Simulation summary

LAK on r²SCAN geometries run on InGaZnO4 (amorphous, quench rate = 270 K/ps), O atom (bonded to 2 Ga; 3.40 Å from the defect) at an O vacancy (charge +2; the missing O was bonded to 1 In and 2 Ga; nearest metals Ga at 1.6 Å, Ga at 2.1 Å, In at 2.3 Å, In at 3.3 Å and Zn at 3.6 Å) (remark: such values missed their lab check; a learned potential made the glass; includes a lasting rearrangement of the glass) finished: ¹⁷O quadrupolar coupling constant C_Q = -4.44 MHz
r²SCAN+rVV10 run on a-Si:H with 10 at.% H (H12Si108 model), reaction Si-Si + NH3 → Si-NH2 + H-Si of one molecule with one Si-Si bond, at one 2.48 Å bond picked for a low transition state, with the attacked Si bonded to 1 H and 3 Si, and the leaving Si to 4 Si at angles of 101°, 118° and 126° to the bond, at the transition state (remark: a learned potential made the glass; the highest of 2 saddles) finished: Si(attacked)–Si(leaving) distance = 2.93 Å, separation between the Si under attack and the incoming molecule's N = 1.98 Å, separation between the incoming molecule's N and the transferred H = 1.03 Å, r(leaving Si···transferred H) = 2.94 Å